alpha-germanium telluride, strontium-for-germanium substitution
functional: DD-RSH-CAM
remark: this method missed its lab check
single stable charge state of the dopant: 0.00 e

indium phosphide (InP), nitrogen-for-phosphorus substitution
functional: DD-RSH-CAM
single stable charge state of the dopant: 0.00 e